Computed values

LDA gives MgPb₂SSe₂ (Imm2) (remark: doubtful: it includes the strain energy of another functional's geometry) an E_form of -0.76 eV per atom.
PBEsol predicts that double perovskite Ba₂O₆ScTa (Fm-3m) has an E_form of -3.30 eV per atom.